{"formula": "Pr4SiSe3", "sg": "I4/mmm, no. 139", "xc": "r²SCAN+rVV10", "redness a* less yellowness b*": 1.4}
{"formula": "half-Heusler TiPtGe", "sg": "F-43m", "xc": "evGW0 from r²SCAN", "least direct gap by evGW0 [eV]": 2.18}